Computed values

1. Nb2Co2Ga (Immm): r²SCAN C_abs/V of a small sphere in water (400–700 nm) 11 μm²/μm³, C_abs/V of a small sphere in water (700–1350 nm) 4.5 μm²/μm³
2. CaAgZn2Al2 (P-3m1, No. 164): r²SCAN reflectance dip wavelength 420 nm, reflectance at the local minimum of the reflection spectrum 56 %